When the reaction Si-H* + aniline → Si-NHPh* + H2 on α-cristobalite SiO2(101) with 4.9 Si-H per nm² (1.63 nm² cell) is calculated with r²SCAN+rVV10, the Bader charge on the reacting Si atom in the transition state is 3.29 e and the Bader charge on the reacting N atom in the transition state is -1.43 e.